natrite (sodium carbonate)
functional: PBE
heat of formation: -1.76 eV atom⁻¹
experiment: formation enthalpy = -1131 kJ/mol (298 K)

14H-silicon carbide [No. 156], +1.6% [11-20] uniaxial strain
functional: Tersoff (force field)
E(ε) − E(0): 3.982 meV per atom
uniaxial stress (+ tensile, − compressive): 7.871 GPa

GeBiSbTe4 [I-4m2]
functional: LDA
heat of formation: 0.01 eV atom⁻¹

Ga3In3O12Sc2 [No. 146]
functional: RPBE
calculated band gap E_g: 2.68 eV

WSe2 (tungsten diselenide), 2D sheet
functional: rev-vdW-DF2
remark: without LO-TO splitting
highest optical phonon frequency at Γ: 302 cm⁻¹

C2TaTi [No. 166]
functional: r2SCAN+rVV10
average DOS within approximately ±0.2 eV of the Fermi level: 0.277 states/eV per atom

Ga4In4N12ScY3 [No. 156]
functional: PET-MAD-S 1.6 (machine-learned potential)
remark: without LO-TO splitting
highest optical phonon frequency at Γ: 632 cm⁻¹

CdSSe4Zn4 [No. 44], under +1.2% shear between [001] and [100]
functional: r2SCAN
m_e*: 0.13 m₀

Mg3ScAg4 [P4/mmm], P4/mmm order with 50% unlike pairs
functional: PET-MAD-S 1.6 (machine-learned potential)
relative energy vs. Im-3m ordering: -27.69 meV per atom

C5Si4Sn [No. 160]
functional: SevenNet-l3i5+D3(BJ) (machine-learned potential)
heat of formation: 0.00 eV atom⁻¹

AlRu8Ti3 [No. 160]
functional: SevenNet-0 (machine-learned potential)
remark: without LO-TO splitting
highest optical phonon frequency at Γ: 416 cm⁻¹

CoNi2PtSi4 [No. 6], +2% [001] uniaxial strain
functional: MS2
average DOS within approximately ±0.2 eV of the Fermi level: 0.272 states/eV per atom